Simulation summary

r2SCAN gives interstitial H at the Σ5 (310)[001] symmetric tilt grain boundary in θ-CuAl2 (1.1 solute atoms/nm²) (remark: may include another fault beside the boundary; the solute's site lies off the boundary plane) a shortest H-Al distance of 1.71 Å, a Bader charge of the H solute of -0.90 e and an expansion normal to the boundary, relative to the clean one of 0.04 Å.